Computed values

When Ge2Li5Zn2 (#164) is calculated with DFT-r2SCAN, the magnetic moment per atom is 0.00 μ_B/atom.

We ran r²SCANh on Ga7La24O48Sb (#8) and found that its magnetic moment per atom is 0.00 μ_B/atom.

When GaSiTc (#129) is calculated with DFT-r2SCAN, the magnetic moment per atom is 0.00 μ_B/atom.

When AlCl3 (#63) is calculated with DFT-r2SCAN, the magnetic moment per atom is 0.00 μ_B/atom.

When Ag2GaZn (#25) is calculated with DFT-r2SCAN, the magnetic moment per atom is 0.00 μ_B/atom.

We ran optB86b-vdW on As2Sn2Te5 (#164) and found that its magnetic moment per atom is 0.00 μ_B/atom.

We ran DFT-HSE06 on cubic pyrochlore Cd2Nb2O7 and found that its magnetic moment per atom is 0.00 μ_B/atom.

We ran DFT-r2SCAN on HgThN (P4/nmm) and found that its magnetic moment per atom is 0.00 μ_B/atom.

When SrMg2Ga2N4 (Cm) is calculated with DFT-r2SCAN, the magnetic moment per atom is 0.00 μ_B/atom.

We ran DFT-r2SCAN on Lu2O5Ti (#40) and found that its magnetic moment per atom is 0.00 μ_B/atom.

When Mo32OS63 (#156) is calculated with r²SCAN+rVV10, the magnetic moment per atom is 0.00 μ_B/atom.

We ran r²SCAN+U on BiGdO8V2 (#119) (remark: the magnetic order is undecided) and found that its magnetic moment per atom is 0.58 μ_B/atom.

We ran DFT-r2SCAN on AuO6Sm3 (#2) (remark: 4f moments left out) and found that its magnetic moment per atom is 0.00 μ_B/atom.

We ran rev-vdW-DF2 on Bi3Te4 (#166) and found that its magnetic moment per atom is 0.00 μ_B/atom.

When double perovskite BiCl6Cs2Cu is calculated with r²SCAN+rVV10, the magnetic moment per atom is 0.00 μ_B/atom.

We ran DFT-r2SCAN on CuAu6In3 (R-3) and found that its magnetic moment per atom is 0.00 μ_B/atom.